First-principles data

RbCuMnTe₂ (I4̄m2, No. 119) by r²SCAN+rVV10 → density 5.44 g/cm³, energy above competing phases -11 meV/atom, cohesive energy 3.41 eV/atom
Ti₂VSi₆ (Cmcm, No. 63) by DFT (r2SCAN) → density 4.24 g/cm³, energy above competing phases 66 meV/atom, cohesive energy 5.13 eV/atom, states at Fermi level 0.34 per eV per atom
neptunium dioxide (NpO₂) (Fm3̄m, No. 225) by DFT (r2SCAN) → density 11.17 g/cm³, cohesive energy 7.04 eV/atom; vs lab value: density 11.1 g/cm³ (fluorite)
GeSi2O6 (I-42d) by DFT (r2SCAN) → density 2.75 g/cm³, energy above competing phases 40 meV/atom, cohesive energy 5.94 eV/atom
Ti₃Co₆Ge₂As (I4/mmm, No. 139) by DFT (r2SCAN) → density 8.09 g/cm³, energy above competing phases 90 meV/atom, cohesive energy 4.88 eV/atom, states at Fermi level 0.14 per eV per atom
Bi4Te3S3 (Pm) by DFT-PBE → density 6.61 g/cm³, energy above competing phases 5 meV/atom, cohesive energy 2.96 eV/atom
Na₂NiTiO₄ (P2/c, No. 13) by DFT (r2SCAN) → density 4.33 g/cm³, energy above competing phases -3 meV/atom, cohesive energy 5.15 eV/atom; vs lab value: Na2NiTiO4 (NaFeO2 type, R-3m): density 4.29 g/cm³ (X-ray density)
LaMg2Ni9 (R-3m) by DFT-PBEsol → density 7.52 g/cm³, states at Fermi level 1.24 per eV per atom; vs lab value: density 7.11 g/cm³
Sc2Hf5O13 (P1) by DFT-PBE → density 8.51 g/cm³, energy above competing phases 62 meV/atom, cohesive energy 7.47 eV/atom
AuVS₂ (R3m, No. 160) by DFT (r2SCAN) → density 7.18 g/cm³, energy above competing phases 20 meV/atom, cohesive energy 4.32 eV/atom, states at Fermi level 0.14 per eV per atom
YIr2B2 (Fddd), no spin by DFT (r2SCAN) → density 11.29 g/cm³, cohesive energy 6.99 eV/atom, states at Fermi level 0.42 per eV per atom
Sr2UZrO6 (P21/c) by r²SCAN+U → density 6.65 g/cm³, energy above competing phases 25 meV/atom
cobalt(II) chloride (CoCl₂) (Fd3̄m, No. 227) by r²SCAN+rVV10 → density 3.52 g/cm³, energy above competing phases 16 meV/atom, cohesive energy 3.60 eV/atom; vs lab value: CoCl2 (R-3m): density 3.37 g/cm³ (298 K), cohesive energy 3.42 eV per atom (heats of formation)
Na₆PdAu₂ (Immm, No. 71) by DFT-PBE → density 4.69 g/cm³, energy above competing phases 42 meV/atom, cohesive energy 1.99 eV/atom, states at Fermi level 0.32 per eV per atom
MgGaAlO₄ (Imma, No. 74) by DFT (r2SCAN) → density 4.55 g/cm³, energy above competing phases 18 meV/atom, cohesive energy 5.61 eV/atom
Sc₂Co₂Ga (Immm, No. 71) by DFT (r2SCAN) → density 5.88 g/cm³, energy above competing phases 63 meV/atom, cohesive energy 4.47 eV/atom, states at Fermi level 0.58 per eV per atom
ZnGeF6 (R-3) by DFT (r2SCAN) → density 4.44 g/cm³, energy above competing phases -102 meV/atom, cohesive energy 3.98 eV/atom
Mn2F5 (Pc) by r²SCAN+U+rVV10 → density 4.08 g/cm³; vs lab value: Mn2F5 (phase not stated): density 3.93 g/cm³ (powder, X-ray density from the cell, X-ray diffraction)
GaTa₄Te₄S₄ (F4̄3m, No. 216) by DFT-PBE → density 7.24 g/cm³, energy above competing phases 13 meV/atom, cohesive energy 5.09 eV/atom, states at Fermi level 0.96 per eV per atom
Y₄B₃C₄ (P1̄, No. 2), no spin by DFT (r2SCAN) → density 4.74 g/cm³, cohesive energy 6.56 eV/atom, states at Fermi level 0.17 per eV per atom
RbKMnCl5 (P4/nmm) by r²SCAN+U → density 2.54 g/cm³, energy above competing phases 7 meV/atom
LiCoCrO4 (P4122) by DFT (r2SCAN) → density 4.64 g/cm³, cohesive energy 4.94 eV/atom
Al3CrO6 (R32) by r²SCAN+U → density 4.32 g/cm³, energy above competing phases 13 meV/atom
VPtSi (Pnma, No. 62) by DFT (r2SCAN) → density 10.53 g/cm³, energy above competing phases -97 meV/atom, cohesive energy 5.79 eV/atom
alpha-titanium nitride bromide (Pmmn, No. 59) by DFT (r2SCAN) → density 4.13 g/cm³
NaTiO(BO₃) (P6̄c2, No. 188) by DFT (r2SCAN) → density 3.02 g/cm³, energy above competing phases 61 meV/atom, cohesive energy 6.10 eV/atom
Rb2LaSbSe4 (Cm) by DFT (r2SCAN) → density 4.70 g/cm³, energy above competing phases 39 meV/atom, cohesive energy 3.68 eV/atom
lanthanum titanium oxynitride (LaTiO₂N) (Pnma, No. 62) by DFT-PBE → density 6.24 g/cm³, energy above competing phases 82 meV/atom, cohesive energy 6.86 eV/atom
K₅CuSb₂ (R3̄m, No. 166) by DFT-PBE → density 2.82 g/cm³, energy above competing phases -1 meV/atom, cohesive energy 2.03 eV/atom
In₂P₂O₇ (R3̄, No. 148) by r²SCAN+U → density 3.28 g/cm³, energy above competing phases 99 meV/atom
Cd3BeS4 (Pmn21) by r²SCAN+rVV10 → density 4.52 g/cm³, energy above competing phases 19 meV/atom, cohesive energy 3.40 eV/atom
LaCo₂Se₂ (I4/mmm, No. 139) by DFT (r2SCAN) → density 7.72 g/cm³, energy above competing phases 455 meV/atom, cohesive energy 4.47 eV/atom, states at Fermi level 0.51 per eV per atom